Q: What does DFT-r2SCAN give for O interstitial at the asymmetric Σ33 (2̄ 1̄3 5)/(3̄ 3̄ 2) grain boundary in bcc Mo (misorientation angle 33.6°) (site ranked 66 of 90 from the most stable by a learned potential, 0.72 solute atoms per nm²)?
A: The min. O-Mo interatomic distance, d_min is 1.96 Å, the O solute Bader net charge is -1.27 e and the volume of the O solute's Voronoi cell is 10.1 Å^3.